At the HSE06 with spin-orbit coupling where it matters, averaged at 300 K level, CdBeSe$_{2}$ (space group Pna2$_{1}$, no. 33) (carriers: holes) shows an average effective mass of holes with the HSE06 hybrid functional of 0.72 mₑ.

According to the study of doping limits (r2SCAN, against HSE06's band edges), RbAcTa$_{2}$O$_{7}$ (space group P4/mmm, no. 123) has a p-type Fermi level limit above E$_{v}$ of 1.72 eV and a CBM energy minus n-type Fermi-level pinning energy of -0.42 eV.

According to r2SCAN+rVV10, Be$_{4}$PoSe$_{3}$ (space group P3m1, no. 156) has a crystallographic density D$_{x}$ of 5.27 g/cc, an energy above the lowest-energy combination of other phases of 72 meV/atom and an E$_{coh}$ of 3.93 eV atom⁻¹.

According to RPBE, the hexagonal WC(10$\bar{1}$0) surface (space group P$\bar{6}$m2, no. 187) has a DFT-RPBE adsorption energy E$_{ads}$ of H of -1.32 eV.

According to OFR2, zinc-blende MnN has a ΔE$_{f}$ of -0.49 eV atom⁻¹.

At the r2SCAN+rVV10, against HSE06's band edges level, tellurium-site antimony (Sb$_\text{Te}$) in Li$_{2}$InGaTe$_{2}$Se$_{2}$ (space group C2, no. 5) shows a position of the defect's donor level below E$_{CBM}$ of 1.91 eV, an energy of the defect's acceptor level (E$_{VBM}$ = 0) of 1.21 eV, an energy separation between the deepest defect level and the nearest band edge of 1.21 eV, an E$_{peak}$ of the acceptor emission of 1.04 eV and a classical energy barrier to non-radiative capture at the defect of 0.83 eV.

According to HSE, NaLi$_{3}$Ca$_{2}$Zr$_{2}$F$_{16}$ (space group P$\bar{4}$, no. 81) has a theoretical band gap of 8.47 eV.

At the HSE level, Mo$_{2}$Te$_{3}$Se (space group P2$_{1}$/m, no. 11) shows a theoretical direct gap E$_{g}$^dir of 1.32 eV and a theoretical SOC-corrected band gap of 1.10 eV.

At the r²SCAN level, MgZnBe$_{2}$Se$_{4}$ (space group Pc, no. 7) shows a crystallographic density D$_{x}$ of 4.27 g/cc, an energy above the lowest-energy combination of other phases of 30 meV/atom and an E$_{coh}$ of 3.63 eV atom⁻¹.

At the the study of doping limits (r2SCAN+rVV10, against HSE06's band edges) level, Y2Se3 (space group Pnma) shows a p-type Fermi level limit above E$_{v}$ of -0.16 eV and a CBM energy minus n-type Fermi-level pinning energy of -1.31 eV.

According to r²SCAN, Rb$_{2}$ZnSiH$_{6}$ (space group R$\bar{3}$m, no. 166) has a ΔE$_{f}$ of -0.21 eV atom⁻¹.

According to r2SCAN+rVV10, KNa$_{2}$BiTe$_{3}$ (space group P2$_{1}$3, no. 198) has a crystallographic density D$_{x}$ of 4.80 g/cc, an energy above the lowest-energy combination of other phases of 42 meV/atom and an E$_{coh}$ of 2.74 eV atom⁻¹.

Experiment gives MgAl2O4 (spinel, Fd-3m) a bulk modulus of 197.9 GPa (298 K, adiabatic, from single-crystal constants). At the r²SCAN level, MgAl$_{2}$O$_{4}$ (space group R3m, no. 160) shows a bulk modulus B of 196 GPa.

At the r²SCAN level, AgCuSn$_{5}$Te$_{7}$ (space group P1, no. 1) shows a crystallographic density D$_{x}$ of 6.54 g/cc, an energy above the lowest-energy combination of other phases of 49 meV/atom and a DOS at E$_{F}$ of 0.45 per eV per atom.

At the r2SCANh level, BeRh$_{2}$O$_{4}$ (space group Pnma, no. 62) shows a theoretical band gap of 2.34 eV.

According to r²SCAN, the BaSb$_{2}$O$_{6}$(0001) surface (space group P$\bar{3}$1m, no. 162) (remark: may be polar) has a surface energy σ of 2.11 J/m^2.

According to r2SCAN+rVV10, CsAl$_{7}$O$_{2}$N$_{6}$ (space group I$\bar{4}$m2, no. 119) has a ΔE$_{f}$ of -1.85 eV atom⁻¹.

According to r²SCAN, InGa$_{3}$O$_{6}$ (space group P$\bar{1}$, no. 2) has a ΔE$_{f}$ of -2.01 eV atom⁻¹.

According to r²SCAN, Nb3Ru (space group Fm-3m) has a magnetization M of 0.00 μB per atom.

According to r2SCAN+rVV10, the KNO$_{3}$(101) surface (space group Pmmn, no. 59) has a surface energy σ of 0.29 J/m^2.

At the PBEsol, at the excited state's structure level, LaOI (space group P4/nmm, no. 129) shows an E$_{CBM}$ − E(Ce³⁺ 5d) of 0.48 eV.

According to r²SCAN, the ZnGa$_{5}$TiN$_{7}$(211) surface (space group P1, no. 1) has a surface energy σ of 1.91 J/m^2.

According to r²SCAN, Pd$_{3}$Cu (space group Pm$\bar{3}$m, no. 221) has a ΔE$_{f}$ of -0.06 eV atom⁻¹.

At the r²SCAN level, Ga$_{3}$HfSe$_{3}$S$_{2}$ (space group P3m1, no. 156) shows a ΔE$_{f}$ of -1.06 eV atom⁻¹.